DFT results

| formula | space group | case | functional | remark | formation energy [eV] |
|---|---|---|---|---|---|
| GeSi3 | Amm2 | neutral point defect Ge_Si (next to 4 Si), (11-20) biaxial strain ε = +0.75%, 32-atom cell, Si-rich limit | DFT-PBEsol | - | -0.1 |
| InGaPAs | R3m | neutral point defect Vac_P, 28-site supercell, all Δμ = 0 relative to the elemental phases | DFT-PBE | - | 2.4 |
| GaAl3N4 | P3m1 | neutral Ga vacancy, under +3% of biaxial strain in the (0001) plane, 32-atom cell, from the pure elements | PET-OMat-S (machine-learned potential) | - | 7.0 |
| Cd2SSe | R3m | neutral point defect Vac_Se (site 1 of 2), 32-site supercell, all Δμ = 0 relative to the elemental phases | optB88-vdW | doubtful: it includes the strain energy of another functional's geometry | 2.2 |
| MgZn2Te3 | Imm2 | neutral Mg vacancy, 30-atom cell, from the pure elements | DFT-r2SCAN | doubtful | 3.8 |
| GaAl6As5Sb2 | Cm | neutral Cu interstitial, 42-atom cell, from the pure elements | DFT-PBEsol | - | 1.4 |
| NbP | I41md | neutral P vacancy, under +1% of biaxial strain in the (001) plane, 36-atom cell, P-rich | DFT-PBEsol | doubtful | 4.4 |
| MgZnSiO4 | Imma | neutral Mg vacancy, 28-atom cell, from the pure elements | DFT-PBEsol | - | 8.2 |
| GeSi4 | R3m | neutral point defect Vac_Si (site 3 of 8), Ge-rich environment, 30 atoms per supercell | WC | doubtful: it includes the strain energy of another functional's geometry | 2.6 |
| HgZnTe2 | P3m1 | neutral Te vacancy (site 3 of 6), 36-atom cell, from the pure elements | DFT-PBE | - | 1.6 |
| Pd2Si | Pnma | neutral point defect Vac_Si, Pd-rich environment, 24 atoms per supercell | DFT-PBE | doubtful: it includes the strain energy of another functional's geometry | -0.2 |
| YNbO4 | P21 | neutral point defect Vac_O (site 1 of 4), 24-site supercell, all Δμ = 0 relative to the elemental phases | revPBE | - | 5.3 |
| SnSi2 | I4/mmm | neutral point defect Sn_Si, Sn-rich environment, 27 atoms per supercell | DFT-PBEsol | - | 0.5 |
| ZrTa2C3 | P-3m1 | neutral point defect H_i, 36-site supercell, all Δμ = 0 relative to the elemental phases | AM05 | doubtful: it includes the strain energy of another functional's geometry | 0.8 |
| PtPdSi | F-43m | neutral point defect Vac_Pt, 24-site supercell, all Δμ = 0 relative to the elemental phases | rev-vdW-DF2 | doubtful: it includes the strain energy of another functional's geometry | 2.1 |
| Ba3Sr2Ta2Nb2O15 | P3m1 | neutral point defect Vac_O (site 1 of 5), 24-site supercell, all Δμ = 0 relative to the elemental phases | DFT-PBEsol | - | 5.8 |